Calculations on an O atom (bonded to 1 In, 1 Ga and 1 Zn; 3.19 Å from the defect) at interstitial H (charge -1; as a hydroxyl; nearest metals Ga at 2.4 Å, Zn at 2.7 Å, In at 2.7 Å, Ga at 2.9 Å and Ga at 3.0 Å) in non-crystalline InGaZnO₄ with HSE06 on r²SCAN geometries (remark: such values missed their lab check; a learned potential made the glass; metals trap two of the electrons, and in HSE06 such forms are almost never as stable as charge +1; includes a lasting rearrangement of the glass; the sign means little, as η is near 1) yield a quadrupole coupling C_Q of ¹⁷O of 4.55 MHz.